gaseous SbH2Et⁻, doublet, anion of: ethyldihydridoantimony / ωB97X-D3(BJ) (remark: the ion is at best metastable) / shortest center-to-ligand Sb-H distance 1.736 angstrom / maximum centre-to-ligand Sb–H distance 1.828 angstrom / antimony–carbon distance (centre to ligand) 2.321 angstrom / min ∠C-Sb-H 82 deg / largest carbon–antimony–hydrogen bond angle 132 deg / H–Sb–H angle 84 deg
gaseous SbH2Cl⁺, doublet, rearranged, cation of: chlorodihydridoantimony / ωB97X-D3(BJ) / d_min(Sb–H) 1.699 angstrom / r(Sb-Cl) 2.596 angstrom